Calculated properties

crystal; system; method; remark; lattice thermal conductivity at 300 K with defect scattering from force-constant changes only [W/(m·K)]
zinc blende CSi; Li_C center, charge +1, 2 unpaired electrons, Li relaxed off the site, like an interstitial beside a vacancy, no free-carrier scattering, 1e20 defects/cm³; r²SCAN + T-matrix and Boltzmann transport; "this method missed its lab check on dopants that give free carriers; the defect's scattering is probably a little low; leaves out scattering by the defect's spin or reorientation; may not be converged in the phonon mesh; rough, as a distortion around the defect is nearly unstable"; 105